r2SCAN+rVV10 gives a slab model of the tetragonal ZrO2 (101) surface (P42/nmc, free-standing, 5 cation layers) (indices for (a, b, c) = (3.6, 3.6, 5.2) Å, 1 HCl(ads) per 45 Å² on each side) (remark: not checked against measurements) a mean metal–ligand bond length of surface OH species attached to 2 metal centres of 2.26 Å and an average Bader charge on surface OH groups coordinated to 2 metal atoms of -0.72 e.